[a photovoltaic cell's simulation (drift-diffusion, with HSE06's gap and AMSET on r²SCAN's bands)] Zn₂Ga₂Al₂As₄SeS in P3m1, light: 638, lifetime: 1, gap: HSE06, bands: semilocal: η_PV (638 nm laser illumination) = 55.2 %, PV cell open circuit voltage under laser light (λ = 638 nm) = 1.42 V, short-circuit current per unit incident power under 638 nm laser illumination = 488 mA/W, FF under 638 nm laser irradiation = 80 %
[DFT (r2SCAN)] ThMn₄Al₈ in I4/mmm: volume = 16.0 Å3/atom
[DFT (r2SCAN)] ZnInGeN₃ in Cc: density = 6.45 g/cm^3, formation energy ΔE_cp relative to the most competing phases = 23 meV/atom, atomisation energy per atom = 3.92 eV/atom
[DFT (r2SCAN)] ScRu₂Si₂ in I4/mmm: ΔH_f = -0.85 eV/atom
[DFT (r2SCAN)] Lu₄Y₈Fe₄GaPb in Immm: magnetic moment = 0.00 μ_B/atom
[r²SCAN+DMFT at 600 K with a fixed double counting] MnAl4C4 in P63/mmc, double counting: fixed, bands: r2scan, kelvin: 600: share of the density of states projected onto magnetic ions at the poorer gap edge in dynamical mean-field theory (0 if there is no gap or a wide band sets it) = 0.00 %
[r²SCAN+DMFT at 600 K with a fixed double counting] FeRh3Bi12 in R-3, double counting: fixed, bands: r2scan, kelvin: 600: share of the density of states projected onto magnetic ions at the poorer gap edge in dynamical mean-field theory (0 if there is no gap or a wide band sets it) = 0.00 %
[r²SCAN+rVV10] SbSe2 in C2/m, no spin: volume = 29.4 Å3/atom
[r²SCAN+DMFT at 600 K with a fixed double counting] Fe₅Co₂Al₇ in C2/m: share of the density of states projected onto magnetic ions at the poorer gap edge in dynamical mean-field theory (0 if there is no gap or a wide band sets it) = 0.00 %
[DFT-PBEsol] Ta₅SiC₄ in P6₃/mmc: volume = 12.0 Å3/atom
[DFT (r2SCAN)] Y₂AgIn₂ in Pmc2₁: magnetic moment = 0.00 μ_B/atom
[r²SCAN+U] CuV₄O₁₁ in Cm: stabilisation energy of spiral magnetic order with respect to the lowest-energy collinear order = 0.0 meV per magnetic atom, departure from collinearity between the closest mutually rotated neighbouring moments in the spiral = 0.00 deg, twist rate of the spin spiral = 0 ° per nm
[DFT (r2SCAN)] Ca₄Ni₁₀H₁₃ in P4/nmm: volume = 9.2 Å3/atom
[DFT (r2SCAN)] Ba₃Zn₂O₅ in Pbca: volume = 17.0 Å3/atom
[r²SCAN+rVV10] SrSb₂Te₄ in Pnma: volume = 34.0 Å3/atom
[r²SCAN+rVV10] Cu₃CdSbS₅ in C222₁: volume = 20.3 Å3/atom
[r²SCAN+U+rVV10] MgCr(CO₃)₂ in C2: ΔH_f = -1.99 eV/atom
[DFT (r2SCAN)] Zr₂TiVMo₄N₃ in P4/mmm: ΔH_f = -1.04 eV/atom
[r²SCAN+rVV10] RhSiSb in P4/nmm: ΔH_f = -0.33 eV/atom
[DFT (r2SCAN)] Cu3Au-type TiZn₃: ΔH_f = -0.22 eV/atom
[DFT (r2SCAN)] Y₂MoN₃ in C2/m: density = 6.78 g/cm^3, formation energy ΔE_cp relative to the most competing phases = 19 meV/atom, atomisation energy per atom = 6.22 eV/atom, DOS at E_F = 0.06 per eV per atom
[r²SCAN+rVV10] BiScO₂ in R3̄m: density = 7.51 g/cm^3, atomisation energy per atom = 5.71 eV/atom, DOS at E_F = 0.114 per eV per atom
[r²SCAN+U] ZnNiCoScO₅ in P3m1: stabilisation energy of spiral magnetic order with respect to the lowest-energy collinear order = 2.7 meV per magnetic atom, twist rate of the spin spiral = 741 ° per nm, modulation period of the spiral spin structure = 5 Å, departure from collinearity between the closest mutually rotated neighbouring moments in the spiral = 60 deg
[DFT (r2SCAN)] Rb3Fe2GaO6 in P2221: largest site-resolved magnetic moment = 3.57 μ_B, volume magnetization μ_0M = 0.00 T, energy change from FM to the most stable non-FM ordering = -410 meV per magnetic atom
[DFT (r2SCAN)] AuAlWO₆ in Pc: ΔH_f = -1.87 eV/atom
[DFT (r2SCAN)] MgMn₄Ge₃ in P3̄1m: ΔH_f = -0.11 eV/atom
[DFT (r2SCAN)] Sc₂BiTe in P6₃/mmc, (101̄0) face: specific surface energy = 0.67 J/m^2
[DFT (r2SCAN)] CuZrO3 in P21: volume = 11.2 Å3/atom
[DFT (r2SCAN)] BaSc₂Sn₃ in P3̄m1 (remark: the magnetic order is undecided): largest site-resolved magnetic moment = 0.17 μ_B, volume magnetization μ_0M = 0.02 T, magnitude of the spin polarisation P at the Fermi energy = 58 %
[DFT (r2SCAN)] Mn₃MoN₄ in P6₃/mmc: magnetic moment = 0.00 μ_B/atom
[r²SCAN+rVV10] Re(NH₃)₂O(OH)₂·2H₂O in C2: largest site-resolved magnetic moment = 1.08 μ_B, volume magnetization μ_0M = 0.00 T
[derived from r²SCAN and from the RPA on formation and cohesion (on r²SCAN's orbitals)] Pd₄In₃Ge in Im3̄m: unsigned error in the DFT E_form relative to RPA = 0.04 eV/atom